Simulation summary

At the r2SCAN+D3(BJ)-ATM level, KRb3Br2Cl2F4 (Amm2, orthorhombic) shows a reciprocal of the direction-averaged inverse hole effective mass of 2.689 m₀.
At the mBJ level, MgCdO2 (Pmmn, orthorhombic) shows a reciprocal of the direction-averaged inverse hole effective mass of 1.432 m₀.
According to PBEsol, Na2ThSnS4 (P2/m, monoclinic) has a reciprocal of the direction-averaged inverse hole effective mass of 0.755 m₀, a Hill-averaged shear modulus GH of 23.73 GPa, a Young's modulus E in the Hill approximation of 59.80 GPa, a polycrystalline Poisson's ratio ν (Hill average) of 0.260 and a longitudinal acoustic velocity (polycrystalline average) of 4.013 km/s.
According to r2SCAN, LiLu2AuO2Te2 (P-4m2, tetragonal) (remark: doubtful) has a reciprocal of the direction-averaged inverse hole effective mass of 0.443 m₀.